Computed values

[optB88-vdW//r2SCAN+rVV10] bare Ru(0001) slab, reaction [C6H5FN]* + Ru(tmm)(CO)3 → [C6H5FN]Ru(tmm)(CO)2* + CO (Ru(tmm)(CO)3 = tricarbonyl(trimethylenemethane)ruthenium) at a full inhibitor layer of FC6H4NH2 (bound by FC6H4NH2 → C6H5NF* + ½ H2; 2.5 per nm²), less one molecule per cell,, 1.57 nm² periodic slab model (remark: not checked against measurements): adsorbed-product state energy with respect to the isolated reactants = -1.06 eV, overall energy change of reaction from isolated reactants to isolated products = 0.62 eV
[rev-vdW-DF2//r2SCAN+rVV10] (101) surface of α-cristobalite SiO2 with 4.9 single Si-OH groups per nm², Mo(CO)6 adsorbed, 1.63 nm² periodic slab model (remark: not checked against measurements): molecular adsorption energy (negative if bound) = -0.43 eV
[transition-state theory on HSE06-D3(BJ)//r2SCAN+rVV10] amorphous HfO2 with 6.7 OH per nm², tetrakis(dimethylamido)hafnium adsorbed on a full inhibitor layer of 1-hexyne (bound by BuCCH + OH* → C6H9* + H2O; 5.0 per nm²), less one molecule per cell,, 1.19 nm² cell (remark: not checked against measurements; one patch of a glass that a learned potential made; with estimated vibrations): Arrhenius activation energy of molecular desorption at 250 °C = 0.72 eV, log10[k_des,mol (s⁻¹)] at 150 °C = 10.5, log10[k_des,mol (s⁻¹)] at 250 °C = 12.2
[transition-state theory on rev-vdW-DF2//r2SCAN+rVV10] bare TiN(100) surface, reaction SiMe2(nOct)(NMe2) → C12H28NSi* + H* (by C-H scission, with the H going to the surface's N; SiMe2(nOct)(NMe2) = (dimethylamino)dimethyl(octyl)silane), in-plane cell area 1.78 nm², pressure of the gas 10 Pa (remark: this method missed its lab check on sticking probabilities; crowded by its periodic images; the product can fall back, so it assumes a further step that takes 1 s; with estimated vibrations): log₁₀ of the net reaction rate per surface site (s⁻¹) at 150 °C, side reactions ignored = -11.3, log₁₀ of the net reaction rate per surface site (s⁻¹) at 250 °C, side reactions ignored = -11.9, log₁₀ of the net reaction rate per surface site (s⁻¹) at 350 °C, side reactions ignored = -12.6, log₁₀ of the net reaction rate per surface site (s⁻¹) at 450 °C, side reactions ignored = -13.1
[transition-state theory on optB88-vdW//r2SCAN+rVV10] bare W(110), HfCl4 adsorbed on a full inhibitor layer of pinacolborane (bound by HBpin → BC6H12O2* + ½ H2; 2.7 per nm²), 1.48 nm² cell, gas at 10 Pa (remark: not checked against measurements; it binds more strongly between the inhibitors; rates may be too high at low temperature; with estimated vibrations): log10 of the equilibrium fractional coverage of the molecular (non-dissociated) precursor state at 250 °C, ignoring its reactions = -7.9
[transition-state theory on rev-vdW-DF2//r2SCAN+rVV10] bare Co(0001), reaction Ru(tmm)(CO)3 → Ru(tmm)(CO)3* (between the inhibitors; Ru(tmm)(CO)3 = tricarbonyl(trimethylenemethane)ruthenium) at a full inhibitor layer of trimethoxy(propyl)silane (bound by Si(nPr)(OMe)3 → SiC6H15O3* + ½ H2; 1.4 per nm²), 1.47 nm² cell, gas at 10 Pa (remark: not checked against measurements; from a constrained structure, not a true saddle; the top may be a constrained point on the way into the layer; with estimated vibrations): log₁₀ of the net reaction rate per surface site (s⁻¹) at 150 °C, side reactions ignored = -3.4, log₁₀ of the net reaction rate per surface site (s⁻¹) at 250 °C, side reactions ignored = -2.9, log₁₀ of the net reaction rate per surface site (s⁻¹) at 350 °C, side reactions ignored = -2.5
[optB88-vdW//r2SCAN+rVV10] bare TaN(100) (cubic, distorted), reaction [C2H3O2]* + MoO2Cl2 → Cl* + [C2H3O2]MoO2Cl* at a full inhibitor layer of acetic acid (bound by AcOH → C2H3O2* + ½ H2; 5.2 per nm²), 1.54 nm² periodic slab model (remark: not checked against measurements; in the adsorbed product the ligand only bridges to the surface; its electronic state is in doubt; the ideal slab's distortion is peculiar to this cell): adsorbed-product state energy with respect to the isolated reactants = -0.65 eV
[r2SCAN+rVV10] a-Si3N4 with 4.3 F/nm² and 4.3 NH/nm², reaction Hf(MeCp)2Me(OMe) → Hf(MeCp)2(OMe)* + Me* (opening one of the surface's Si-N bonds; Hf(MeCp)2Me(OMe) = methoxo(methyl)bis(methylcyclopentadienyl)hafnium), 1.16 nm² periodic slab model (remark: not checked against measurements; its edge-sharing tetrahedra may be unusually reactive; one patch of a glass that a learned potential made; the slab has a lower form): adsorbed-product state energy with respect to the isolated reactants = -1.24 eV
[transition-state theory on optB88-vdW//r2SCAN+rVV10] bare Mo(110), reaction Ru(EtCp)(dmpd) → Ru(dmpd)* + EtCp* (Ru(EtCp)(dmpd) = (2,4-dimethylpentadienyl)(ethylcyclopentadienyl)ruthenium), 1.12 nm² cell, gas at 10 Pa (remark: r2SCAN+rVV10 missed its lab check on sticking probabilities; a higher saddle may lie on the way; crowded by its periodic images; the adsorbed molecule has a nearly broken bond; with estimated vibrations): log10 of the surface reaction rate constant relative to the adsorbed state, k in s⁻¹, T = 250 °C = -4.0
[optB88-vdW//r2SCAN+rVV10] wurtzite CoO(0001) with 5.7 bridging OH per nm² (a model of cobalt's native oxide), reaction O-[C6H11]* + MoO2Cl2 → O-MoOCl2(O[C6H11])* at a full inhibitor layer of 3-hexyne (bound by hexyne + H* → C6H11*; 2.8 per nm²), less one molecule per cell,, 1.40 nm² cell (remark: not checked against measurements; an unconfirmed saddle; its electronic state is in doubt; this method nearly closes the oxide's gap): E_TS relative to the separated reactants = -0.30 eV, surface reaction barrier starting from the adsorbed state = 1.90 eV
[optB88-vdW//r2SCAN+rVV10] bare Cu(111) slab, reaction [C4H3S]* + HfCp(NMe2)3 → NMe2* + [C4H3S]Hf(C5H5)(NMe2)2* (HfCp(NMe2)3 = (cyclopentadienyl)tris(dimethylamido)hafnium) at a full inhibitor layer of thiophene (bound by thiophene → C4H3S* + ½ H2; 4.7 per nm²), 1.48 nm² periodic slab model (remark: not checked against measurements; a structure isn't fully relaxed; from a constrained structure, not a true saddle): E_TS relative to the separated reactants = 3.02 eV, surface reaction barrier starting from the adsorbed state = 3.85 eV
[optB88-vdW//r2SCAN+rVV10] amorphous Al2O3 carrying chemisorbed O-Co(C5H5)* (from CoCp2 + O-H*, CpH eliminated), 7.2 OH per nm², reaction Co(C5H5)* + H2 → CoH(C5H5)* + H* (with that H on an atom that held the fragment), 1.11 nm² periodic slab model (remark: not checked against measurements; includes a rearrangement of the surface; one patch of a glass that a learned potential made; the precursor's own reaction is doubtful; the reference surface isn't in its lowest form; the slab has a lower form): surface reaction barrier starting from the adsorbed state = 0.40 eV